Relaxed structures from a DFT study of SiCl4 adsorbed on Si-terminated CoSi2(111) precovered with 3.4 (Cp) per nm²

They can include metastable forms and reference structures, such as a clean host or a free molecule. Learned potentials proposed many of the starting structures, and made any amorphous part.

A slab (C25Co48H25Si96), relaxed in rev-vdW-DF2 with the first 72 atoms held:
194
Lattice="13.1029 0 0 -6.5515 11.3475 0 0 0 30" pbc="T T F"
Si 4.368 0 6
Si 10.919 0 6
Si 1.092 1.891 6
Si 7.643 1.891 6
Si -2.184 3.783 6
Si 4.368 3.783 6
Si 1.092 5.674 6
Si 7.643 5.674 6
Si -2.184 7.565 6
Si 4.368 7.565 6
Si -5.46 9.456 6
Si 1.092 9.456 6
Co 2.184 0 6.772
Co 8.735 0 6.772
Co -1.092 1.891 6.772
Co 5.46 1.891 6.772
Co 2.184 3.783 6.772
Co 8.735 3.783 6.772
Co -1.092 5.674 6.772
Co 5.459 5.674 6.772
Co -4.368 7.565 6.772
Co 2.184 7.565 6.772
Co -1.092 9.456 6.772
Co 5.459 9.456 6.772
Si 0 0 7.544
Si 6.551 0 7.544
Si 3.276 1.891 7.544
Si 9.827 1.891 7.544
Si 0 3.783 7.544
Si 6.551 3.783 7.544
Si -3.276 5.674 7.544
Si 3.276 5.674 7.544
Si 0 7.565 7.544
Si 6.551 7.565 7.544
Si -3.276 9.456 7.544
Si 3.276 9.456 7.544
Si 2.184 0 9.088
Si 8.735 0 9.088
Si -1.092 1.891 9.088
Si 5.46 1.891 9.088
Si 2.184 3.783 9.088
Si 8.735 3.783 9.088
Si -1.092 5.674 9.088
Si 5.459 5.674 9.088
Si -4.368 7.565 9.088
Si 2.184 7.565 9.088
Si -1.092 9.456 9.088
Si 5.459 9.456 9.088
Co 0 0 9.861
Co 6.551 0 9.861
Co 3.276 1.891 9.861
Co 9.827 1.891 9.861
Co 0 3.783 9.861
Co 6.551 3.783 9.861
Co -3.276 5.674 9.861
Co 3.276 5.674 9.861
Co 0 7.565 9.861
Co 6.551 7.565 9.861
Co -3.276 9.456 9.861
Co 3.276 9.456 9.861
Si 4.368 0 10.633
Si 10.919 0 10.633
Si 1.092 1.891 10.633
Si 7.643 1.891 10.633
Si -2.184 3.783 10.633
Si 4.368 3.783 10.633
Si 1.092 5.674 10.633
Si 7.643 5.674 10.633
Si -2.184 7.565 10.633
Si 4.368 7.565 10.633
Si -5.46 9.456 10.633
Si 1.092 9.456 10.633
Si 0.003 -0.001 12.184
Si 6.551 0.01 12.168
Si 3.263 1.879 12.175
Si 9.843 1.911 12.17
Si -0.006 3.777 12.17
Si 6.527 3.781 12.179
Si -3.262 5.668 12.163
Si 3.243 5.68 12.181
Si 0.012 7.565 12.173
Si 6.545 7.558 12.165
Si -3.246 9.438 12.176
Si 3.281 9.462 12.172
Co 7.655 1.912 12.938
Co 4.337 3.78 12.95
Co 7.645 5.655 12.931
Co -5.449 9.454 12.93
Co 1.089 9.464 12.938
Co 10.924 0.015 12.956
Co 1.079 1.885 12.959
Co -2.175 3.801 12.976
Co 1.05 5.673 12.982
Co -2.147 7.537 12.965
Co 4.365 7.568 12.98
Co -2.182 11.343 12.97
Si 8.74 0.012 13.646
Si 5.456 1.895 13.645
Si 5.444 5.663 13.641
Si -4.361 7.555 13.612
Si 12.009 1.888 13.739
Si 2.165 3.779 13.714
Si 8.73 3.791 13.733
Si 2.18 7.576 13.681
Si -1.084 9.459 13.714
Si 5.464 9.461 13.663
Si -4.357 11.338 13.693
Si -1.095 5.676 13.805
Si 7.673 1.951 15.249
Si 10.892 3.775 15.222
Si 7.576 5.696 15.231
Si 7.641 9.45 15.249
Si 10.94 0.013 15.293
Si 1.144 1.834 15.258
Si 4.281 3.764 15.283
Si 1.108 5.672 15.273
Si -2.146 7.573 15.255
Si 1.111 9.496 15.257
Si -2.139 11.282 15.316
Si 4.357 7.611 15.357
Co 8.743 0.032 15.908
Co 5.487 1.891 15.903
Co 5.418 5.663 15.9
Co -4.356 7.566 15.862
Co 5.475 9.478 15.93
Co 2.15 7.572 15.954
Co -1.046 9.4 16.042
Co -4.337 11.321 15.988
Co -1.071 1.912 16.077
Co 2.091 3.748 16.085
Co 8.748 3.843 16.112
Co -1.117 5.675 16.344
Si -0.02 3.755 16.531
Si 9.735 5.752 16.547
Si 6.498 3.784 16.567
Si -6.508 11.32 16.621
Si 6.588 0.051 16.702
Si 3.361 1.838 16.748
Si 9.785 1.836 16.69
Si 3.27 5.713 16.718
Si 0.055 7.598 16.685
Si 6.592 7.561 16.72
Si -3.324 9.415 16.738
Si 3.237 9.478 16.775
C -1.168 3.025 18.1
C 9.722 4.184 18.057
C -0.834 9.157 18.119
C 10.41 2.815 18.242
C 2.176 3.688 18.169
C -0.944 4.569 18.161
C -2.253 5.257 18.152
C 2.899 5 18.522
C -2.33 9.225 18.46
C -0.253 10.536 18.468
C 3.13 2.538 18.553
H 1.241 3.583 18.73
C 6.495 7.431 18.694
H -0.329 8.382 18.743
H 4.521 8.881 18.691
C 3.576 9.444 18.729
H -0.571 2.477 18.838
H 8.929 4.37 18.786
H 5.409 7.29 18.833
H 11.036 0.167 18.948
H -0.207 4.937 18.882
H -2.381 6.052 18.896
H -2.748 8.309 18.904
H 0.742 10.51 18.93
H 7.083 5.258 18.963
H 2.281 5.739 19.056
H 2.673 1.745 19.169
H 10.163 2.37 19.223
C 4.278 3.225 19.199
C 4.128 4.568 19.22
C 7.276 6.294 19.236
H 6.713 9.639 19.24
C -2.462 10.459 19.266
C 3.773 10.784 19.331
C -1.313 11.175 19.27
C 7.06 8.618 19.389
H 2.206 7.782 19.47
H 5.146 2.71 19.608
C 2.578 8.794 19.614
H 4.848 5.262 19.654
H -3.403 10.768 19.724
H 5.375 0.788 19.763
C 8.204 6.768 20.115
C 8.069 8.21 20.209
C 2.961 10.908 20.419
C 2.226 9.666 20.6
H 8.921 6.169 20.679
H -4.424 8.851 20.844
H 9.427 0.435 21.065
H 1.502 9.48 21.394

A slab (C25Co48H25Si96), relaxed in rev-vdW-DF2 with the first 72 atoms held:
194
Lattice="13.1029 0 0 -6.5515 11.3475 0 0 0 30" pbc="T T F"
Si 4.368 0 6
Si 10.919 0 6
Si 1.092 1.891 6
Si 7.643 1.891 6
Si -2.184 3.783 6
Si 4.368 3.783 6
Si 1.092 5.674 6
Si 7.643 5.674 6
Si -2.184 7.565 6
Si 4.368 7.565 6
Si -5.46 9.456 6
Si 1.092 9.456 6
Co 2.184 0 6.772
Co 8.735 0 6.772
Co -1.092 1.891 6.772
Co 5.46 1.891 6.772
Co 2.184 3.783 6.772
Co 8.735 3.783 6.772
Co -1.092 5.674 6.772
Co 5.459 5.674 6.772
Co -4.368 7.565 6.772
Co 2.184 7.565 6.772
Co -1.092 9.456 6.772
Co 5.459 9.456 6.772
Si 0 0 7.544
Si 6.551 0 7.544
Si 3.276 1.891 7.544
Si 9.827 1.891 7.544
Si 0 3.783 7.544
Si 6.551 3.783 7.544
Si -3.276 5.674 7.544
Si 3.276 5.674 7.544
Si 0 7.565 7.544
Si 6.551 7.565 7.544
Si -3.276 9.456 7.544
Si 3.276 9.456 7.544
Si 2.184 0 9.088
Si 8.735 0 9.088
Si -1.092 1.891 9.088
Si 5.46 1.891 9.088
Si 2.184 3.783 9.088
Si 8.735 3.783 9.088
Si -1.092 5.674 9.088
Si 5.459 5.674 9.088
Si -4.368 7.565 9.088
Si 2.184 7.565 9.088
Si -1.092 9.456 9.088
Si 5.459 9.456 9.088
Co 0 0 9.861
Co 6.551 0 9.861
Co 3.276 1.891 9.861
Co 9.827 1.891 9.861
Co 0 3.783 9.861
Co 6.551 3.783 9.861
Co -3.276 5.674 9.861
Co 3.276 5.674 9.861
Co 0 7.565 9.861
Co 6.551 7.565 9.861
Co -3.276 9.456 9.861
Co 3.276 9.456 9.861
Si 4.368 0 10.633
Si 10.919 0 10.633
Si 1.092 1.891 10.633
Si 7.643 1.891 10.633
Si -2.184 3.783 10.633
Si 4.368 3.783 10.633
Si 1.092 5.674 10.633
Si 7.643 5.674 10.633
Si -2.184 7.565 10.633
Si 4.368 7.565 10.633
Si -5.46 9.456 10.633
Si 1.092 9.456 10.633
Si 6.473 -0.001 12.178
Si 13.012 0.013 12.172
Si 3.307 1.895 12.178
Si 9.855 1.884 12.177
Si -0.077 3.78 12.179
Si 6.462 3.764 12.171
Si -3.221 5.636 12.167
Si 3.335 5.659 12.193
Si -0.057 7.561 12.172
Si 6.446 7.561 12.161
Si -3.217 9.488 12.168
Si 3.33 9.464 12.19
Co 7.593 5.654 12.846
Co 7.595 9.471 12.839
Co 1.045 1.893 12.89
Co 7.596 1.887 12.894
Co 1.076 5.666 12.868
Co 1.071 9.459 12.869
Co -2.194 7.56 13.077
Co 4.361 0.027 13.2
Co 10.916 0.024 13.193
Co 4.369 3.754 13.203
Co 10.913 3.754 13.197
Co 4.357 7.563 13.183
Si 8.664 7.564 13.313
Si 2.116 0.003 13.486
Si 8.675 0.003 13.527
Si 2.125 3.778 13.531
Si 8.668 3.778 13.494
Si 2.128 7.564 13.508
Si -1.018 5.665 13.774
Si 5.527 5.669 13.805
Si -1.021 9.46 13.772
Si 5.53 9.458 13.796
Si -1.004 1.89 13.875
Si 5.549 1.888 13.877
Si 7.941 5.7 15.119
Si -5.152 9.422 15.109
Si 1.313 1.875 15.188
Si 7.864 1.893 15.192
Si 1.408 5.681 15.168
Si 1.405 9.448 15.171
Co -3.901 7.561 15.387
Si -1.713 7.559 15.399
Si 4.802 0.023 15.511
Si 11.354 0.001 15.493
Si -1.759 3.755 15.509
Si 4.798 3.761 15.504
Si 4.793 7.561 15.536
Co 9.113 0.019 15.727
Co 2.554 3.746 15.735
Co 9.121 3.788 15.672
Co 2.565 7.572 15.693
Co -3.973 11.336 15.659
Co -0.688 5.658 16.096
Co 5.883 5.676 16.106
Co 5.9 9.441 16.091
Co -0.692 9.464 16.091
Co -0.678 1.869 16.402
Co 5.883 1.909 16.432
Si 0.503 3.822 16.632
Si 7.117 3.877 16.634
Si -3.043 5.746 16.62
Si 0.469 7.563 16.64
Si -3.045 9.381 16.616
Si -5.984 11.243 16.622
Si 0.518 11.299 16.649
Si 3.495 1.858 16.657
Si 10.044 1.906 16.653
Si 3.555 5.635 16.706
Si 7.207 7.566 16.667
Si 3.594 9.476 16.719
C 11.713 1.377 18.339
C 8.312 7.558 18.257
C 5.131 2.412 18.377
C 9.276 6.338 18.372
C -3.832 8.783 18.365
H 11.909 0.32 18.5
H 5.287 3.48 18.531
C 3.776 1.801 18.596
C 10.336 1.917 18.593
C -0.444 2.414 18.626
H 2.625 6.699 18.63
C 6.113 1.411 18.668
C 3.304 5.827 18.671
H 3.556 8.183 18.703
C 3.439 9.276 18.674
H 8.769 5.46 18.794
H -4.346 9.661 18.781
H 7.146 1.645 18.93
H 0.591 2.2 18.898
H 1.171 9.39 18.867
H 5.347 6.802 19.013
H 9.618 1.253 19.089
H 3.027 2.42 19.097
C 5.403 0.246 19.191
C 4.061 0.473 19.153
C 10.573 3.251 19.163
C -1.199 3.542 19.172
C -2.703 6.89 19.176
H 7.687 7.56 19.175
C -2.706 8.242 19.172
H 1.656 4.415 19.342
C 2.139 9.684 19.269
C 4.6 6.089 19.357
H 9.777 3.911 19.498
H -0.748 4.476 19.501
C 2.661 4.795 19.52
H 5.524 9.704 19.483
H -0.658 10.683 19.529
H -3.263 11.124 19.469
H -1.929 6.276 19.636
H -1.934 8.864 19.626
C 4.451 9.861 19.592
C 4.701 5.273 20.444
C 2.378 10.432 20.385
C 3.483 4.492 20.563
C 3.813 10.53 20.593
H 1.623 10.873 21.037
H 5.548 5.218 21.127
H 3.274 3.78 21.361
H 4.29 11.052 21.422

A slab (C25Co48H25Si96), relaxed in rev-vdW-DF2 with the first 72 atoms held:
194
Lattice="13.1029 0 0 -6.5515 11.3475 0 0 0 30" pbc="T T F"
Si 4.368 0 6
Si 10.919 0 6
Si 1.092 1.891 6
Si 7.643 1.891 6
Si -2.184 3.783 6
Si 4.368 3.783 6
Si 1.092 5.674 6
Si 7.643 5.674 6
Si -2.184 7.565 6
Si 4.368 7.565 6
Si -5.46 9.456 6
Si 1.092 9.456 6
Co 2.184 0 6.772
Co 8.735 0 6.772
Co -1.092 1.891 6.772
Co 5.46 1.891 6.772
Co 2.184 3.783 6.772
Co 8.735 3.783 6.772
Co -1.092 5.674 6.772
Co 5.459 5.674 6.772
Co -4.368 7.565 6.772
Co 2.184 7.565 6.772
Co -1.092 9.456 6.772
Co 5.459 9.456 6.772
Si 0 0 7.544
Si 6.551 0 7.544
Si 3.276 1.891 7.544
Si 9.827 1.891 7.544
Si 0 3.783 7.544
Si 6.551 3.783 7.544
Si -3.276 5.674 7.544
Si 3.276 5.674 7.544
Si 0 7.565 7.544
Si 6.551 7.565 7.544
Si -3.276 9.456 7.544
Si 3.276 9.456 7.544
Si 2.184 0 9.088
Si 8.735 0 9.088
Si -1.092 1.891 9.088
Si 5.46 1.891 9.088
Si 2.184 3.783 9.088
Si 8.735 3.783 9.088
Si -1.092 5.674 9.088
Si 5.459 5.674 9.088
Si -4.368 7.565 9.088
Si 2.184 7.565 9.088
Si -1.092 9.456 9.088
Si 5.459 9.456 9.088
Co 0 0 9.861
Co 6.551 0 9.861
Co 3.276 1.891 9.861
Co 9.827 1.891 9.861
Co 0 3.783 9.861
Co 6.551 3.783 9.861
Co -3.276 5.674 9.861
Co 3.276 5.674 9.861
Co 0 7.565 9.861
Co 6.551 7.565 9.861
Co -3.276 9.456 9.861
Co 3.276 9.456 9.861
Si 4.368 0 10.633
Si 10.919 0 10.633
Si 1.092 1.891 10.633
Si 7.643 1.891 10.633
Si -2.184 3.783 10.633
Si 4.368 3.783 10.633
Si 1.092 5.674 10.633
Si 7.643 5.674 10.633
Si -2.184 7.565 10.633
Si 4.368 7.565 10.633
Si -5.46 9.456 10.633
Si 1.092 9.456 10.633
Si 6.565 0.02 12.145
Si 9.808 5.638 12.149
Si 0.045 7.488 12.147
Si -3.313 9.447 12.143
Si 0.044 0.015 12.198
Si 3.282 1.865 12.177
Si 9.838 1.916 12.185
Si 0.003 3.788 12.175
Si 6.498 3.769 12.185
Si 3.261 5.682 12.187
Si 6.545 7.58 12.169
Si 3.297 9.465 12.162
Co 10.949 0.017 12.919
Co 7.634 1.89 12.941
Co 7.605 5.647 12.925
Co -2.187 7.503 12.884
Co 1.117 9.443 12.926
Co 1.123 1.925 12.997
Co -2.175 3.806 13.002
Co 4.305 3.775 12.997
Co 1.104 5.641 13.023
Co 4.366 7.586 12.975
Co -5.436 9.454 13.024
Co -2.177 11.313 13.008
Si -1.082 9.376 13.292
Si 8.762 0.007 13.627
Si 8.723 3.792 13.649
Si 5.432 5.677 13.64
Si 8.747 7.517 13.582
Si 2.181 0.029 13.742
Si -1.073 1.907 13.661
Si 5.452 1.904 13.679
Si 2.185 7.563 13.71
Si 5.459 9.48 13.674
Si -1.083 5.698 13.761
Si 2.164 3.793 13.861
Si 10.914 0.06 15.245
Si 7.591 5.766 15.247
Si -2.169 7.606 15.224
Si 4.308 0.15 15.337
Si 1.118 1.965 15.342
Si 7.645 1.957 15.256
Si 4.298 3.805 15.332
Si -2.167 3.946 15.328
Si 1.064 5.67 15.341
Si 4.318 7.684 15.322
Si 1.151 9.533 15.253
Si -5.481 9.554 15.379
Co -1.113 9.629 15.398
Co -4.362 7.655 15.812
Co 8.743 0.081 15.896
Co -1.105 1.971 15.922
Co 8.719 3.881 15.918
Co 5.396 5.739 15.902
Co 5.429 9.537 15.94
Co 5.496 1.957 15.964
Co 2.087 7.612 15.999
Co 2.183 0.072 16.057
Co -1.05 5.875 16.193
Co 2.142 3.822 16.381
Si 9.816 1.972 16.548
Si -0.03 0.092 16.627
Si 6.541 3.865 16.56
Si 3.261 5.796 16.595
Si -3.147 9.485 16.649
Si -0.013 11.328 16.643
Si 9.73 5.801 16.683
Si 6.577 7.611 16.692
Si -0.137 7.947 16.717
Si 3.364 1.88 16.812
Si -0.145 3.827 16.792
Si 3.214 9.534 16.776
C -1.238 5.65 18.255
C -0.714 8.95 18.283
C 2.16 3.125 18.367
C -2.258 9.149 18.399
C -0.171 10.406 18.396
C 2.533 4.521 18.511
C -2.746 5.619 18.519
H 1.183 2.716 18.619
C -0.719 4.254 18.616
C 3.356 2.301 18.731
H 1.801 5.298 18.745
H 5.314 7.498 18.729
C 6.418 7.524 18.651
H 4.599 9.303 18.709
C 3.527 9.568 18.731
H -0.715 6.442 18.804
H -2.781 8.286 18.831
H 0.839 10.457 18.82
H 10.376 0.451 19.073
C -1.898 3.517 19.125
C 10.085 4.273 19.081
C 3.881 4.537 19.086
H 6.79 5.312 19.068
H -3.151 6.451 19.11
H 6.817 9.73 19.114
C 4.358 3.263 19.191
H -0.379 8.436 19.208
C -2.366 10.383 19.221
C -1.208 11.079 19.22
H 3.195 1.383 19.299
H 0.126 4.25 19.319
C 7.021 6.344 19.328
H 9.089 3.942 19.381
H 4.424 5.441 19.357
H 2.651 7.555 19.358
C 7.026 8.688 19.356
C 3.36 10.876 19.416
H 11.257 2.488 19.487
H 5.355 2.992 19.537
C 2.747 8.619 19.57
H 5.51 0.693 19.706
H -3.299 10.682 19.702
C 7.862 6.776 20.306
C 7.877 8.229 20.315
C 2.58 10.701 20.519
C 2.199 9.3 20.614
H 8.439 6.144 20.982
H -4.629 8.842 20.99
H 8.835 0.13 21.225
H 1.569 8.877 21.397

A slab (C25Co48H25Si96), relaxed in rev-vdW-DF2 with the first 72 atoms held:
194
Lattice="13.1029 0 0 -6.5515 11.3475 0 0 0 30" pbc="T T F"
Si 4.368 0 6
Si 10.919 0 6
Si 1.092 1.891 6
Si 7.643 1.891 6
Si -2.184 3.783 6
Si 4.368 3.783 6
Si 1.092 5.674 6
Si 7.643 5.674 6
Si -2.184 7.565 6
Si 4.368 7.565 6
Si -5.46 9.456 6
Si 1.092 9.456 6
Co 2.184 0 6.772
Co 8.735 0 6.772
Co -1.092 1.891 6.772
Co 5.46 1.891 6.772
Co 2.184 3.783 6.772
Co 8.735 3.783 6.772
Co -1.092 5.674 6.772
Co 5.459 5.674 6.772
Co -4.368 7.565 6.772
Co 2.184 7.565 6.772
Co -1.092 9.456 6.772
Co 5.459 9.456 6.772
Si 0 0 7.544
Si 6.551 0 7.544
Si 3.276 1.891 7.544
Si 9.827 1.891 7.544
Si 0 3.783 7.544
Si 6.551 3.783 7.544
Si -3.276 5.674 7.544
Si 3.276 5.674 7.544
Si 0 7.565 7.544
Si 6.551 7.565 7.544
Si -3.276 9.456 7.544
Si 3.276 9.456 7.544
Si 2.184 0 9.088
Si 8.735 0 9.088
Si -1.092 1.891 9.088
Si 5.46 1.891 9.088
Si 2.184 3.783 9.088
Si 8.735 3.783 9.088
Si -1.092 5.674 9.088
Si 5.459 5.674 9.088
Si -4.368 7.565 9.088
Si 2.184 7.565 9.088
Si -1.092 9.456 9.088
Si 5.459 9.456 9.088
Co 0 0 9.861
Co 6.551 0 9.861
Co 3.276 1.891 9.861
Co 9.827 1.891 9.861
Co 0 3.783 9.861
Co 6.551 3.783 9.861
Co -3.276 5.674 9.861
Co 3.276 5.674 9.861
Co 0 7.565 9.861
Co 6.551 7.565 9.861
Co -3.276 9.456 9.861
Co 3.276 9.456 9.861
Si 4.368 0 10.633
Si 10.919 0 10.633
Si 1.092 1.891 10.633
Si 7.643 1.891 10.633
Si -2.184 3.783 10.633
Si 4.368 3.783 10.633
Si 1.092 5.674 10.633
Si 7.643 5.674 10.633
Si -2.184 7.565 10.633
Si 4.368 7.565 10.633
Si -5.46 9.456 10.633
Si 1.092 9.456 10.633
Si 0.005 0.003 12.187
Si 3.274 1.874 12.177
Si 9.84 1.895 12.176
Si 0.014 3.766 12.173
Si 6.522 3.787 12.18
Si -3.249 5.694 12.181
Si 3.277 5.665 12.167
Si 0.023 7.557 12.18
Si 6.543 7.572 12.161
Si 3.26 9.45 12.172
Si -3.265 9.46 12.168
Si -0.002 11.346 12.177
Co 7.651 1.907 12.906
Co -2.171 3.788 12.94
Co 1.106 5.651 12.937
Co 7.651 5.674 12.917
Co -5.449 9.452 12.947
Co 4.364 11.341 12.934
Co 1.095 1.883 12.976
Co 4.332 3.771 12.996
Co -2.144 7.598 12.958
Co 4.365 7.562 12.975
Co 1.073 9.46 12.973
Co -2.174 11.322 12.99
Si 5.469 1.885 13.647
Si 5.465 5.67 13.622
Si -4.356 7.564 13.619
Si 2.189 -0.001 13.687
Si 8.731 0.007 13.676
Si 12.005 1.886 13.691
Si 8.74 3.793 13.669
Si -1.083 5.675 13.671
Si 2.179 7.556 13.657
Si 5.456 9.459 13.659
Si 2.155 3.768 13.776
Si -1.078 9.463 13.807
Si 7.66 1.921 15.197
Si 1.093 5.619 15.238
Si 7.64 5.71 15.234
Si 10.878 -0.001 15.264
Si 1.057 1.958 15.326
Si 4.25 3.779 15.335
Si 10.911 3.779 15.256
Si -2.157 7.623 15.264
Si 4.379 7.61 15.337
Si -5.483 9.5 15.269
Si 1.099 9.47 15.3
Si -2.17 11.303 15.319
Co 5.464 1.893 15.906
Co -1.098 5.679 15.948
Co 5.464 5.666 15.86
Co 2.173 7.535 15.915
Co -4.351 7.604 15.867
Co 5.452 9.499 15.927
Co 8.711 0.026 15.965
Co 2.182 0.071 15.963
Co 11.962 1.876 15.974
Co 8.718 3.807 15.967
Co 2.026 3.815 16.229
Co -1.055 9.451 16.275
Si -3.292 5.714 16.527
Si 0.044 7.478 16.539
Si -0.006 0.019 16.622
Si 6.578 0.086 16.632
Si 6.534 3.779 16.556
Si 9.791 1.915 16.675
Si 3.325 5.725 16.713
Si 6.586 7.586 16.684
Si -3.383 9.478 16.682
Si 3.352 1.876 16.785
Si 3.237 9.458 16.76
Si -0.233 3.763 16.917
C 2.41 3.944 18.243
C -1.47 8.946 18.244
C -0.685 10.156 18.43
C 3.248 2.698 18.57
C 3.284 5.169 18.578
C 6.531 7.382 18.642
H -1.093 7.973 18.585
C -2.89 9.289 18.581
H 5.485 7.035 18.737
H 4.239 8.53 18.726
C 3.392 9.235 18.711
H 0.37 10.07 18.703
H 1.495 3.98 18.828
H 7.585 5.359 18.808
C -0.705 3.824 18.873
H 10.303 4.718 18.857
H -3.518 8.523 19.041
H 4.494 11.196 19.04
C 4.502 3.244 19.147
C -1.564 11.131 19.077
H 2.739 1.971 19.224
C -2.154 3.899 19.166
C 4.509 4.594 19.172
H -0.189 4.755 19.176
H 2.795 5.941 19.191
C 7.483 6.374 19.19
C -2.828 10.63 19.172
H 1.736 7.762 19.262
H 5.318 0.765 19.397
H 6.236 9.531 19.373
C 3.699 10.528 19.366
H 5.323 2.64 19.53
C 6.77 8.59 19.485
C 2.228 8.711 19.47
H 0.748 2.214 19.634
C -0.269 2.598 19.607
H 5.317 5.183 19.602
H -3.706 11.149 19.556
C 10.582 2.833 19.936
C 11.756 2.028 20.209
C 8.166 6.927 20.23
H 9.576 2.632 20.304
C 7.713 8.297 20.42
C 1.901 9.605 20.445
C 2.802 10.742 20.369
H 11.769 1.115 20.804
H 8.931 6.43 20.828
H 9.304 0.269 21.016
H -5.018 8.977 21.186
H 1.087 9.501 21.163

A slab (C25Cl4Co48H25Si97), relaxed in rev-vdW-DF2 with the first 72 atoms held:
199
Lattice="13.1029 0 0 -6.5515 11.3475 0 0 0 32.5" pbc="T T F"
Si 4.368 0 6
Si 10.919 0 6
Si 1.092 1.891 6
Si 7.643 1.891 6
Si -2.184 3.783 6
Si 4.368 3.783 6
Si 1.092 5.674 6
Si 7.643 5.674 6
Si -2.184 7.565 6
Si 4.368 7.565 6
Si -5.46 9.456 6
Si 1.092 9.456 6
Co 2.184 0 6.772
Co 8.735 0 6.772
Co -1.092 1.891 6.772
Co 5.46 1.891 6.772
Co 2.184 3.783 6.772
Co 8.735 3.783 6.772
Co -1.092 5.674 6.772
Co 5.459 5.674 6.772
Co -4.368 7.565 6.772
Co 2.184 7.565 6.772
Co -1.092 9.456 6.772
Co 5.459 9.456 6.772
Si 0 0 7.544
Si 6.551 0 7.544
Si 3.276 1.891 7.544
Si 9.827 1.891 7.544
Si 0 3.783 7.544
Si 6.551 3.783 7.544
Si -3.276 5.674 7.544
Si 3.276 5.674 7.544
Si 0 7.565 7.544
Si 6.551 7.565 7.544
Si -3.276 9.456 7.544
Si 3.276 9.456 7.544
Si 2.184 0 9.088
Si 8.735 0 9.088
Si -1.092 1.891 9.088
Si 5.46 1.891 9.088
Si 2.184 3.783 9.088
Si 8.735 3.783 9.088
Si -1.092 5.674 9.088
Si 5.459 5.674 9.088
Si -4.368 7.565 9.088
Si 2.184 7.565 9.088
Si -1.092 9.456 9.088
Si 5.459 9.456 9.088
Co 0 0 9.861
Co 6.551 0 9.861
Co 3.276 1.891 9.861
Co 9.827 1.891 9.861
Co 0 3.783 9.861
Co 6.551 3.783 9.861
Co -3.276 5.674 9.861
Co 3.276 5.674 9.861
Co 0 7.565 9.861
Co 6.551 7.565 9.861
Co -3.276 9.456 9.861
Co 3.276 9.456 9.861
Si 4.368 0 10.633
Si 10.919 0 10.633
Si 1.092 1.891 10.633
Si 7.643 1.891 10.633
Si -2.184 3.783 10.633
Si 4.368 3.783 10.633
Si 1.092 5.674 10.633
Si 7.643 5.674 10.633
Si -2.184 7.565 10.633
Si 4.368 7.565 10.633
Si -5.46 9.456 10.633
Si 1.092 9.456 10.633
Si 13.021 0.013 12.174
Si 3.322 1.889 12.185
Si 9.856 1.89 12.18
Si -0.077 3.779 12.172
Si 6.486 3.767 12.161
Si -3.233 5.635 12.167
Si 3.312 5.676 12.177
Si -0.059 7.563 12.179
Si 6.453 7.564 12.159
Si -3.228 9.472 12.161
Si 3.308 9.459 12.181
Si -0.051 11.346 12.17
Co 1.062 1.889 12.861
Co 7.614 1.889 12.892
Co 1.062 5.672 12.886
Co 7.6 5.658 12.868
Co 1.073 9.452 12.894
Co 7.597 9.481 12.858
Co 10.894 0.002 13.124
Co 4.359 3.792 13.119
Co -2.201 7.552 13.081
Co -2.183 11.33 13.113
Co 10.902 3.776 13.169
Co 4.346 7.567 13.157
Si 8.661 7.567 13.327
Si 2.138 0.012 13.532
Si 2.125 3.781 13.518
Si 8.668 3.773 13.544
Si 2.124 7.562 13.541
Si 8.674 0.003 13.568
Si -1.025 1.887 13.776
Si 5.521 1.889 13.766
Si -1.029 5.659 13.775
Si 5.524 5.683 13.762
Si -1.02 9.448 13.763
Si 5.513 9.459 13.761
Si 1.343 1.902 15.148
Si -5.128 9.416 15.135
Si 1.385 5.681 15.213
Si 7.979 5.672 15.182
Si 1.409 9.469 15.238
Si 7.859 1.89 15.252
Si 4.799 3.844 15.423
Co -3.883 7.554 15.392
Si -1.708 7.553 15.404
Si -1.757 11.316 15.432
Si 4.751 11.318 15.44
Si -1.76 3.726 15.501
Si 4.777 7.577 15.497
Co 2.549 3.786 15.717
Co 9.107 3.762 15.738
Co 2.556 7.569 15.732
Co 9.094 0.04 15.78
Co -4.002 11.346 15.756
Co 5.902 5.717 16.047
Co 5.905 9.43 16.047
Co -0.676 1.805 16.138
Co 5.758 1.904 16.13
Co -0.719 5.654 16.084
Co -0.702 9.449 16.084
Si 3.511 1.903 16.455
Si -3.046 9.385 16.626
Si -6.085 11.295 16.584
Si 0.488 3.77 16.737
Si -3.046 5.727 16.659
Si 3.584 5.673 16.694
Si 0.459 7.548 16.664
Si 7.233 7.571 16.68
Si 3.587 9.487 16.726
Si 10.099 1.917 16.782
Si 7.037 3.804 16.75
Si 0.469 11.338 16.784
C -0.632 1.723 18.198
C 5.694 1.934 18.19
C 8.342 7.584 18.284
C 9.318 6.369 18.415
C -3.806 8.818 18.383
C 0.149 3.001 18.528
C 6.536 0.713 18.573
C 10.998 1.974 18.56
C 6.523 3.162 18.57
H 3.827 4.232 18.553
C 3.635 5.321 18.631
H 3.927 8.084 18.572
C 3.635 9.154 18.641
H -0.235 0.845 18.738
H 4.7 1.932 18.669
H -4.302 9.707 18.797
H 8.836 5.492 18.874
H 1.119 2.844 19.026
H 1.395 5.231 19.029
H 5.967 3.972 19.058
H 1.426 8.844 19.127
H -0.567 11.25 19.076
H 10.546 1.167 19.156
C 11.031 3.299 19.228
C -0.834 3.839 19.245
H 5.725 6.055 19.215
C -2.657 6.944 19.202
H 7.705 7.596 19.193
C -2.671 8.295 19.186
H 5.703 9.932 19.195
C 7.679 1.27 19.326
C 7.654 2.622 19.34
C 2.368 5.571 19.368
C 2.383 9.267 19.434
C 4.665 6.005 19.465
C 4.651 9.855 19.471
H 10.157 3.791 19.648
H -1.904 8.935 19.629
H -0.581 4.807 19.678
H -1.88 6.339 19.666
H 8.444 0.646 19.782
H 8.381 3.253 19.847
Cl 2.594 0.679 20.215
C 2.636 6.292 20.491
C 4.062 6.553 20.557
C 2.655 9.922 20.596
C 4.062 10.292 20.619
H 1.907 6.634 21.225
H 4.555 7.133 21.337
H 1.942 10.139 21.392
H 4.557 10.821 21.433
Cl 4.382 3.121 21.577
Si 3.704 1.226 21.844
Cl -1.28 11.283 22.037
Cl 2.539 1.13 23.51
